VNiP in P4/nmm by DFT (PBEsol) => formation energy -0.8 eV per atom
ordered Mg0.4Cd0.6S in R3m by r²SCAN+rVV10 => formation energy -1.1 eV per atom
LuFeC2 in Amm2 by DFT (r2SCAN) => formation energy -0.3 eV per atom
Cd in P-3m1 by DFT (r2SCAN) => formation energy 0.0 eV per atom; vs experimental value: Cd (α): formation enthalpy = -0.14 kcal/mol (298 K, relative to gamma Cd)